[PBEsol on HSE06 geometries] gallium nitride (GaN), native N interstitial paired with Ga-site B, charge +1, spin 1, about Cs symmetry, nucleus: Ga with 4 N at 1.90 to 1.96 Å, 2.74 Å from the atom with the most spin, mean of 2 alike (remark: the isotropic part lacks core polarization): isotropic ⁶⁹Ga hyperfine coupling a = 72.3 MHz, axial ⁶⁹Ga hyperfine coupling b (A∥ = a + 2b) = 11.8 MHz
[HSE06 on r2SCAN geometries] a-InGaZnO (In:Ga:Zn = 3:1:2), O atom (bonded to 2 In and 1 Ga; 3.67 Å from the defect) at interstitial H (charge +1; as a hydroxyl; nearest metals Zn at 2.3 Å, Zn at 2.3 Å, Zn at 2.5 Å, In at 2.6 Å and In at 2.7 Å) (remark: such values missed their lab check; a learned potential made the glass): quadrupole coupling C_Q of ¹⁷O = -3.44 MHz
[HSE06-D3(BJ)//r2SCAN+rVV10] clean strained-Si (001) surface (2×1, −3.0% in-plane strain), reaction SiH3CH3(g) → SiH2CH3* + H* (dissociative adsorption) at the two atoms of one dimer (bare Si and bare Si), 2.22 nm² surface cell (remark: not checked against measurements): adsorption energy before reaction (negative if bound) = -0.71 eV, reaction energy (from the separated reactants to the product) = -2.39 eV
[transition-state theory on rev-vdW-DF2//r2SCAN+rVV10] bare cobalt(0001), reaction [C2H5O]* + HfCl4 → Cl* + [C2H5O]HfCl3 at a full inhibitor layer of ethanol (bound by EtOH → C2H5O* + ½ H2; 5.4 per nm²), less one molecule per cell,, in-plane cell area 1.47 nm², pressure of the gas 10 Pa (remark: not checked against measurements; from a constrained structure, not a true saddle; other bonds change too; the reference layer relaxed to a lower form; the top may be a constrained point on the way into the layer; with estimated vibrations): log10 of the net rate per site in s⁻¹, ignoring competing reactions (150 °C) = -1.7, log10 of the net rate per site in s⁻¹, ignoring competing reactions (250 °C) = -1.2, log10 of the net rate per site in s⁻¹, ignoring competing reactions (350 °C) = -0.9
[HISS] β-silicon nitride, Si vacancy paired with a N vacancy, N site with Si coordination number 3 and average bond distance 1.73 Å, supercell moment 1 μB for charge 0, 0 μB for charge -1, metastable atomic arrangement for charge -1 (remark: such barriers missed their lab check, and real ones can be far lower): Marcus capture barrier (hole capture at charge -1) = 0.36 eV
[a collision-limit estimate on CCSD(T)//PBE0-D3(BJ)] the gas-phase reaction MnCp(CO)2(py) → MnCp(CO)2 + pyridine, py: pyridine (remark: not checked against measurements; a ground state's spin is unsure): log10 of an upper bound on the high-pressure rate constant in s⁻¹ (200 °C) = 2.7, log10 of an upper bound on the high-pressure rate constant in s⁻¹ (300 °C) = 5.8, log10 of an upper bound on the high-pressure rate constant in s⁻¹ (400 °C) = 8.0
[DFT-r2SCAN] hydrogen at the coincidence-lattice interface between the (111) face of Ir and the (0001) face of Ti, 1 solute per 1.02 nm², 16:13 surface unit cell match, twist angle 13.9°, Ti strain 2.7% and 2.7% (remark: not checked against measurements; an idealized interface, with no sites tried inside the Ti; the interface's composition is only metastable; a lower structure may exist; the conductor would break within itself first): free-surface segregation energy from an interstitial site in bulk Ir (negative if bound) (solute on the Ir fracture surface) = -1.53 eV
[r2SCAN+rVV10] H-precovered AlN(000-1), reaction Mg(C5H5)2(g) + H* → MgC5H5* + C5H6(g) (exchange with a surface group; the molecule's C atom bonds to the surface group's H atom, and the rest of the molecule stays on the surface) at a surface N atom, 0.75 ML H coverage, 1.00 nm² surface cell (remark: not checked against measurements; crowded by its periodic images; includes a rearrangement after desorption): overall barrier (largest rise from any state to a later one, desorption included) = 1.46 eV
[ωB97M-V//ωB97X-D3(BJ)] gas-phase dissociation BH2(PH3)⁻ (rearranged) → BH2⁻ + PH3 (remark: not checked against measurements; a ground state's spin is unsure): dissociation energy at 0 K = 4.18 eV
[CCSD(T)//ωB97X-D3(BJ)] gas-phase dissociative ionization e⁻ + AlH2(OiPr) → AlH(OiPr) + H⁺ + 2 e⁻ (remark: not checked against measurements): thermochemical threshold energy at 0 K = 17.20 eV
[LC-ωPBE-D3(BJ)/SMD//B3LYP-D4] wet-etch step in which aqueous HF2⁻ breaks the Si-Ge bond of the SiGe cluster model Si(OH)3-GeH3, extra explicit waters: 3, etchant: 1 M, mechanism: associative (remark: this method missed its lab check): Gibbs energy of the reactant complex relative to the separated reactants (25 °C) = 14.8 kJ/mol, Gibbs energy of the first transition state relative to the separated reactants (Si-F forms and H transfer, 25 °C) = 49.6 kJ/mol, Gibbs energy of the first intermediate relative to the separated reactants (adduct, 25 °C) = 37.0 kJ/mol, Gibbs energy of the second transition state relative to the separated reactants (Si-Ge breaks and H transfer, 25 °C) = 63.1 kJ/mol, Gibbs energy of the second intermediate relative to the separated reactants (with the bond broken and a new group on the center, 25 °C) = 42.3 kJ/mol, Gibbs energy of the product complex relative to the separated reactants (25 °C) = -87.3 kJ/mol
[scalar-relativistic MP2] isolated Cu⁰–La⁰ atom pair, lowest electronic state found, head-on collision, vs. center-of-mass energy (remark: not checked against measurements; less sure, as one determinant describes the pair poorly): distance of closest approach (at 1 eV) = 1.936 Å, distance of closest approach (at 3 eV) = 1.790 Å, distance of closest approach (at 10 eV) = 1.574 Å, distance of closest approach (at 30 eV) = 1.351 Å
[r2SCAN+rVV10] hydroxylated ZrO2(-111) in the monoclinic phase, with 4.5 bridging OH/nm², HfCl4 adsorbed on a full inhibitor layer of butylphosphonic acid (bound by BuPO3H2 + OH* → PC4H10O3* + H2O; 4.5 per nm²), less one molecule per cell,, 1.33 nm² supercell (remark: not checked against measurements; a better pose may have been missed; includes a rearrangement of the surface; the reference layer relaxed to a lower form): molecular adsorption energy (negative if bound) = -0.47 eV
[PBE0-D3(BJ)//ωB97X-D3(BJ)] gaseous MoO(NH2)⁻, triplet, anion of: amidooxomolybdenum (remark: the singlet is spin-contaminated, so the true gap is probably about twice this): electronic energy of the singlet relative to the triplet = 0.28 eV
[PBEsol (partly with r2SCAN force constants) + T-matrix and Boltzmann transport] indium gallium zinc oxide (ZnInGaO4) (space group R3m), In-site Li, ordered approximant, net defect charge -2 e, 1×10²⁶ defects/m³, e-ph scattering omitted (remark: the same calculation in r2SCAN missed its lab check on dopants that give free carriers; the defect's scattering is probably a little low; the real, disordered material conducts heat much less well; rough, as an atom is too loosely held to be harmonic): mean phonon-defect scattering rate (0.5 THz) = 0.095 ns⁻¹, mean phonon-defect scattering rate (1 THz) = 1.3 ns⁻¹, mean phonon-defect scattering rate (1.5 THz) = 5.6 ns⁻¹, mean phonon-defect scattering rate (2 THz) = 13 ns⁻¹, mean phonon-defect scattering rate (3 THz) = 60 ns⁻¹, mean phonon-defect scattering rate (4 THz) = 84 ns⁻¹
[ωB97M-V//ωB97X-D3(BJ)] gas-phase electron-impact dissociative ionization e + WClBr3 → WBr3⁺ + Cl + 2e (remark: not checked against measurements; a ground state's spin is unsure): thermochemical threshold energy at 0 K = 11.94 eV
[rev-vdW-DF2] reaction AlCpCl* → Al(Cp)* + Cl* on Al-terminated γ-TiAl(110) (remark: this method puts whole depositions too far uphill): reaction energy (each species adsorbed separately) = 0.25 eV
[PBEsol ΔSCF on r2SCAN+rVV10 geometries] clean (111) surface of rhodium, C atom (in C2H5Ga; bonded to 2 H, C and Ga) of reacted GaEt3 (split into C2H5Ga (on Rh) and 2 × C2H5 (on Rh)), θ = 1.01 nm⁻² (remark: its lab check passed, but had no case like this; other products may be lower): core-level C 1s binding energy (from the Fermi level, calibrated to one measured line) = 283.98 eV
[DFT-HSE06] oxygen vacancy (V_O) close to the interface between amorphous HfO2 and amorphous InGaZnO4, a-InGaZnO4 side, 0.1 Å from interface 2, local coordination 2 Hf + 1 In + 1 Zn, Fermi level at the valence band maximum of a-InGaZnO4, O2 molecule reference (remark: one site in one model; not checked against measurements): formation energy (charge 0) = 5.18 eV
[DFT-r2SCAN] wz-GaN with a cation-site In concentration of 33.3%, (0001) film, biaxial strain ε = +3%, one quasi-random cation arrangement in a Ga32In16N48 cell (remark: not checked against measurements): longitudinal sound speed along c at open circuit = 6.77 km/s
[B2GP-PLYP-D3(BJ)//ωB97X-D3(BJ)] gas-phase electron-impact dissociative ionization Fe(CO)4(NH3) + e⁻ → CO⁺ + Fe(CO)3(NH3) + 2e⁻ (remark: not checked against measurements; the double hybrid and the other functionals disagree; spin-contaminated): thermochemical threshold energy at 0 K = 17.11 eV
[B3LYP-D4/C-PCM with no outer waters] aqueous [AuI(H2O)], linear, singlet: O-H bond length of the most positive H = 0.974 Å, zero-point energy = 66.1 kJ/mol, coordination number of Au = 2
[harmonic transition-state theory on rev-vdW-DF2] SiH2F* → SiHF* + H* on the Si-terminated NbSi2(10-12) surface (remark: this method missed its lab check on barriers; further bonds break past the saddle): log10 of the forward rate constant in s⁻¹ (200 °C) = 12.7, log10 of the forward rate constant in s⁻¹ (300 °C) = 12.7, log10 of the forward rate constant in s⁻¹ (400 °C) = 12.8
[harmonic transition-state theory on RPBE//rev-vdW-DF2] reaction HCl* + O* → OH* + Cl* on Si-terminated MnP-type RhSi(011) (axes b < a < c): log10 of the forward rate constant in s⁻¹ (200 °C, per site at unit coverages) = 12.2, log10 of the forward rate constant in s⁻¹ (300 °C, per site at unit coverages) = 12.3, log10 of the forward rate constant in s⁻¹ (400 °C, per site at unit coverages) = 12.4, log10 of the backward rate constant in s⁻¹ (300 °C, per site at unit coverages) = -7.8
[DFT-r2SCAN] amorphous In-Ga-Zn oxide (In:Ga:Zn = 5:1:3), O atom (bonded to 3 In and 1 Zn; 2.80 Å from the defect) at an O vacancy holding one H (charge +1; as H on metal; the missing O was bonded to 3 In and 1 Zn; nearest metals In at 2.0 Å, In at 2.2 Å, Zn at 2.2 Å, In at 2.7 Å and In at 3.5 Å) (remark: such values missed their lab check; a learned potential made the glass; the sign means little, as η is near 1): quadrupole coupling C_Q of ¹⁷O = 1.32 MHz, field-gradient asymmetry η = 0.94
[transition-state theory on r2SCAN+rVV10] amorphous HfO2 with 6.7 OH/nm², tetrakis(dimethylamido)hafnium adsorbed on a full inhibitor layer of hexamethyldisilazane (bound by SiMe3(NHSiMe3) + H* → SiC3H9* + SiC3H11N; 2.5 per nm²), less one molecule per cell,, in-plane cell area 1.19 nm², pressure of the gas 10 Pa (remark: not checked against measurements; one patch of a glass that a learned potential made; with estimated vibrations): log10 of the equilibrium fractional coverage by the intact molecule, ignoring reactions (250 °C) = -6.2
[ωB97M-V//ωB97X-D3(BJ)] gas-phase ion-pair formation e⁻ + PH2(iPr) → PH2⁻ + iPr⁺ + e⁻ (remark: not checked against measurements): thermochemical threshold energy at 0 K = 8.86 eV
[optB88-vdW//rev-vdW-DF2] surface reaction NH3_ads → NH2_ads + H_ads on tetragonal MoSi2(110) terminated by both Mo and Si atoms (remark: the same calculation in rev-vdW-DF2 missed its lab check): activation barrier from the adsorbed reactant = 1.58 eV, energy of the transition state relative to the gas-phase reactant = 0.39 eV
[LAK on r2SCAN geometries] amorphous In-Zn mixed oxide with a molar In-to-Zn ratio of 2:1, O atom (bonded to 3 In and 1 Zn; 3.18 Å from the defect) at an O vacancy (charge +2; the missing O was bonded to 3 In; nearest metals In at 2.2 Å, In at 2.2 Å, In at 2.8 Å, In at 3.3 Å and In at 3.6 Å) (remark: such values missed their lab check; a learned potential made the glass; includes a lasting rearrangement of the glass): quadrupole coupling C_Q of ¹⁷O = -1.75 MHz
[r2SCAN-D4/SMD//B3LYP-D4] reaction Si(OH)3(NHCH3) + H2O → CH3(NH2) + Si(OH)4 in aqueous solution, purely implicit solvation in pure water, undissociated molecules at 1 M (remark: checked against only a few measurements): Gibbs energy of reaction at 25 °C = -54.4 kJ/mol
[DFT-r2SCAN] a-InGaZnO (In:Ga:Zn = 1:3:6), O atom (bonded to 1 In, 1 Ga and 1 Zn; to 1 In, 1 Ga and 2 Zn without the defect; 1.62 Å from the defect) at interstitial H (charge -1; as a hydroxyl; nearest metals Zn at 2.4 Å, Zn at 2.4 Å, Zn at 2.6 Å, Ga at 2.7 Å and Ga at 2.8 Å) (remark: not checked against measurements; a learned potential made the glass; metals trap two of the electrons, and in HSE06 such forms are almost never as stable as charge +1; includes a lasting rearrangement of the glass; without the cell's charged background, about 0.2 eV higher per unit of positive charge; with the core hole its sign may differ): initial-state O 1s binding-energy shift (relative to its element's mean in the defect-free film) = 0.04 eV, initial-state O 1s binding-energy shift (relative to the same atom without the defect) = -0.52 eV
[rev-vdW-DF2] the sublimation 1/3 Al3(OMe)3Cl6(s) → AlCCl2H3O(g), molecular crystal, space group P21/c, 4 formula units per primitive cell (remark: this method missed its lab check on differences between like compounds; probably too high, as the crystal has no thermal expansion or disorder): sublimation entropy at 298 K and 1 bar = 210 J/(mol K)